DFT results

At the DFT-PBE level, hexagonal LaCl3 ((0001) plane strained biaxially by -2.4%, remaining dimensions unchanged) shows a ⟨dNN⟩ of 2.932 Å, a d_min(Cl–first shell) of 2.932 Å and a maximum first-shell bond length around chlorine of 3.421 Å. At the DFT-PBEsol level, rutile TiO2 (P4_2/mnm) (ε = +2% along [100], all other strain components zero) shows a ⟨dNN⟩ of 1.949 Å, a d_min(O–first shell) of 1.949 Å and a maximum first-shell bond length around oxygen of 2.003 Å. At the DFT-PBE level, WMoO6 (Amm2) (+2.25% shear strain between [010] and [001]) shows a ⟨dNN⟩ of 1.785 Å, a d_min(O–first shell) of 1.721 Å and a maximum first-shell bond length around oxygen of 1.901 Å. At the DFT-r2SCAN level, HfWN (Cm) (on the lattice of TiWN) shows a ⟨dNN⟩ of 2.060 Å and an average distance from the Hf site to its 3 nearest neighbors of 2.110 Å.